First-principles data

r2SCAN meta-GGA gives a (103)-oriented surface of Sc3GeSe2 in Immm a WF of 3.39 eV. r2SCAN meta-GGA predicts that a (110)-oriented surface of zincblende TiN has a WF of 3.36 eV. In the lab, TiN (Fm-3m) shows a work function of 4.7 eV. r2SCAN meta-GGA predicts that a (10-13)-oriented surface of manganese germanide MnGe in P6/mmm has a WF of 4.71 eV. r2SCAN meta-GGA predicts that the (01-11) surface of Cr3ReO8 in P-3m1 has a WF of 5.82 eV. r2SCAN meta-GGA predicts that a (10-17)-oriented surface of strontium copper arsenide SrCu4As2 in R-3m has a WF of 4.06 eV. r2SCAN meta-GGA gives a (10-10)-oriented surface of barium strontium silicide Ba2Sr3Si7 in P-62m a WF of 3.04 eV. r2SCAN meta-GGA predicts that the (11-22) surface of AlB2-type TaB2 in P6/mmm has a WF of 4.29 eV. Measurements on TaB2 (P6/mmm) find a work function of 4.09 eV (298 K). r2SCAN meta-GGA gives a (211)-oriented surface of yttrium cobalt silicide YCo4Si2 in P4_2/mnm a WF of 4.04 eV.